Compound & Symmetry & Case & Functional & Calculated band gap [eV] \\
\hline
H2 K1 O3 P1 Te1 & Cm & under uniaxial strain of +1.2% in the [010] direction & HSE06@PBE & 4.07 \\